First-principles data

ordered Mg0.5Zn0.5O (11-20) surface in R-3m, d_slab = 8.9 Å | TPSS | ionization potential 4.66 eV
ordered Cd0.5Hg0.5S0.75Se0.25 (11-20) surface in P3m1, d_slab = 4.3 Å | PBE | electron affinity 4.05 eV